First-principles data

| Crystal | Symmetry | Functional | Result |
|---|---|---|---|
| orthorhombic In2TeO6 (indium tellurate) | Pnnm | r²SCAN | average on-site force constant of In 259 N/m; average on-site force constant of Te 743 N/m; average on-site force constant of O 233 N/m |
| orthorhombic S3SnSr | Pnma | r²SCAN | average on-site force constant of Sr 63 N/m; average on-site force constant of Sn 166 N/m; average on-site force constant of S 106 N/m |
| tetragonal AgGeInSe4 | I-4 | r2SCAN+rVV10 | average on-site force constant of Ag 49 N/m; average on-site force constant of In 134 N/m; average on-site force constant of Ge 210 N/m; average on-site force constant of Se 123 N/m |
| CuAl2Cr3S8 | R3m | r²SCAN | average on-site force constant of Cu 75 N/m; average on-site force constant of Al 163 N/m; average on-site force constant of Cr 199 N/m; average on-site force constant of S 163 N/m |
| T′-type La-326 | - | r2SCAN+U | average on-site force constant of La 191 N/m; average on-site force constant of Ni 176 N/m; average on-site force constant of O 130 N/m |
| CoSb2O4 | P42/m | r2SCAN+U | average on-site force constant of Co 178 N/m; average on-site force constant of Sb 327 N/m; average on-site force constant of O 196 N/m |
| monoclinic Ag2In2S5Zn | Cm | r²SCAN | average on-site force constant of Ag 46 N/m; average on-site force constant of Zn 97 N/m; average on-site force constant of In 156 N/m; average on-site force constant of S 132 N/m |
| Gd3AuO6 | P-1 | r²SCAN | average on-site force constant of Gd 214 N/m; average on-site force constant of Au 454 N/m; average on-site force constant of O 176 N/m |
| orthorhombic MgSeO4 (magnesium selenate) | Pnma | r²SCAN | average on-site force constant of Mg 147 N/m; average on-site force constant of Se 983 N/m; average on-site force constant of O 288 N/m |
| tetragonal MgN4WZn2 | I-42m | r²SCAN | average on-site force constant of Mg 161 N/m; average on-site force constant of Zn 141 N/m; average on-site force constant of W 786 N/m; average on-site force constant of N 286 N/m |
| trigonal Dy2O2S (dysprosium oxysulfide) | P-3m1 | r²SCAN | average on-site force constant of Dy 226 N/m; average on-site force constant of O 178 N/m; average on-site force constant of S 120 N/m |
| tetragonal Ag2GeMnTe4 | I-42m | r2SCAN+rVV10 | average on-site force constant of Ag 58 N/m; average on-site force constant of Mn 79 N/m; average on-site force constant of Ge 148 N/m; average on-site force constant of Te 108 N/m |
| triclinic C4H16B2N2 | P-1 | r2SCAN+rVV10 | average on-site force constant of C 850 N/m; average on-site force constant of H 209 N/m; average on-site force constant of B 516 N/m; average on-site force constant of N 683 N/m |
| rhabdophane-type neodymium(III) phosphate | - | r²SCAN | average on-site force constant of Nd 210 N/m; average on-site force constant of P 1033 N/m; average on-site force constant of O 337 N/m |
| monoclinic Mg3N4SrTi | Cm | r²SCAN | average on-site force constant of Sr 91 N/m; average on-site force constant of Mg 183 N/m; average on-site force constant of Ti 432 N/m; average on-site force constant of N 214 N/m |
| orthorhombic SrSiO3 (strontium metasilicate) | Pna21 | r²SCAN | average on-site force constant of Sr 126 N/m; average on-site force constant of Si 755 N/m; average on-site force constant of O 305 N/m |